Simulation summary

GGA-PBEsol predicts that CoRuY4 (space group I422, tetragonal) (remark: without LO-TO splitting) has a highest zone-center phonon frequency of 183 cm⁻¹.